Simulation summary

Within HISS, a (001) slab of cesium borohydride (CsBH4) (F-43m, no. 216) (14.4-Å-thick slab) is found to have an electron affinity of 0.58 eV. A (11-20) slab of LaK3Br6 (R-3, no. 148) (12.4-Å-thick slab) was studied in HSE06, where its electron affinity equals 2.16 eV. A (100) slab of SnRuLi2O6 (Pnn2, no. 34) (4.9-Å-thick slab) was studied in PBEsol, where its electron affinity equals 5.36 eV. Within LDA, a (010) slab of ZrLa2CaO6 (P2_1/c, no. 14) (12.0-Å-thick slab) is found to have an electron affinity of 2.43 eV. Within HSE12, an isolated sheet of AlInS2Se (Cmc2_1, no. 36) (number of layers: 2) is found to have an electron affinity of 4.24 eV. The (010) surface of CdZn4Te5 (Cm) (4.3 Å film) was studied in r2SCAN+D4, where its electron affinity equals 2.87 eV. Within PBEsol, a (100) slab of LuHOSe (P2_1/m, no. 11) (10.1-Å-thick slab) is found to have an electron affinity of 2.99 eV. Within PBEsol, the neutral point defect Mg(Cl) (next to 2 Mg and 1 Mn) in a sheet of MnMg2Cl6 (calculated in a cell of 27 atoms) (remark: doubtful) is found to have an electron affinity of 4.20 eV. Within PBEsol, a (010) slab of Ga2HgSe2 (C2/m, no. 12) (7.5-Å-thick slab) is found to have an electron affinity of 3.96 eV. Within HSE06, a (010) slab of SnPb4S2Se3 (Cm, no. 8) (8.5-Å-thick slab) is found to have an electron affinity of 3.17 eV. A (001) slab of TaCa3N3 (Cmcm, no. 63) (5.1-Å-thick slab) was studied in HSE06, where its electron affinity equals 1.81 eV. A (100) slab of MgRbSb (P4/nmm, no. 129) (7.3-Å-thick slab) was studied in HSEsol+SOC, where its electron affinity equals 2.67 eV. A (11-20) slab of Ca2SF2 (≈10-Å-thick layer, indices in the ordered crystal's lattice basis) was studied in PBEsol, where its electron affinity equals 1.52 eV. Within MS-PBEl, an isolated sheet of PbFCl-type PbFI (number of layers: 2) is found to have an electron affinity of 4.11 eV. Within BEEF-vdW, the (001) surface of LaIrO4 (P21/c) (3.7 Å film) is found to have an electron affinity of 4.23 eV. Within optB86b-vdW, a (010) slab of Al2GaP2Sb (Cm, no. 8) (8.0-Å-thick slab) is found to have an electron affinity of 4.29 eV. Within HSE06, the (110) surface of AcSCl (F-43m) (12.3 Å film) is found to have an electron affinity of 1.41 eV. Within PBEsol, a (110) slab of BaAs2Te2Se6 (P-1, no. 2) (8.6-Å-thick slab) is found to have an electron affinity of 4.00 eV. Within HSE06, the (11-20) surface of MgCd3S2Se2 (R3m) (10.5 Å film) is found to have an electron affinity of 3.86 eV. A (100) slab of ordered Mg0.2Hg0.4Zn0.4Se (I-4m2, no. 119) (8.3-Å-thick slab) was studied in r2SCAN, where its electron affinity equals 4.27 eV. A (010) slab of HgPb2S2I2 (C2/m, no. 12) (4.4-Å-thick slab) was studied in PBEsol, where its electron affinity equals 3.66 eV. An isolated sheet of zirconium diiodide (ZrI2) was studied in WC, where its electron affinity equals 3.49 eV. Within rMS-RPBEl, an isolated sheet of SnMgAt4 is found to have an electron affinity of 3.30 eV. An isolated sheet of platinum diselenide (PtSe2) was studied in LDA, where its electron affinity equals 4.67 eV.